[DFT-r2SCAN] orthorhombic TiRu7O16 (Immm): total magnetic moment per atom = 0.1 μB/atom
[DFT-HSE06] HfO2 (Pmn21): total magnetic moment per atom = 0.0 μB/atom
[DFT-r2SCAN] cubic Cu2MgO4 (Fd-3m): total magnetic moment per atom = 0.6 μB/atom
[DFT-r2SCAN] monoclinic AlHfNbO6 (P21/c): total magnetic moment per atom = 0.0 μB/atom
[DFT-r2SCAN] rhombohedral Be4AlAsSe4 (R3m): total magnetic moment per atom = 0.0 μB/atom
[DFT-r2SCAN] tetragonal MgSb2O4 (P42/mbc): total magnetic moment per atom = 0.0 μB/atom
[DFT-PBEsol] cubic indium monotelluride (Fm-3m): total magnetic moment per atom = 0.0 μB/atom
[DFT-r2SCAN] rhombohedral SrPb2CdO6 (R3): total magnetic moment per atom = 0.0 μB/atom
[DFT-r2SCAN] hexagonal ZnSc3N2 (P63/mmc): total magnetic moment per atom = 0.0 μB/atom
[DFT-r2SCAN] monoclinic BONH2 (P21/c): total magnetic moment per atom = 0.0 μB/atom
[DFT-HSE06] hexagonal MgBe5N4 (P63mc): total magnetic moment per atom = 0.0 μB/atom
[HSEsol] monoclinic Ag3HgPO4 (C2): total magnetic moment per atom = 0.0 μB/atom